monoclinic ZrSn$_{2}$S$_{2}$Se$_{4}$ (space group #8)
functional: ωB97X
theoretical band gap: 5.3 eV

hexagonal MgZrTe$_{2}$ (space group #194), under 0.5 GPa
functional: LDA
remark: doubtful: the gap is so narrow that the bands may be inverted
average electron effective mass: 0.57 m0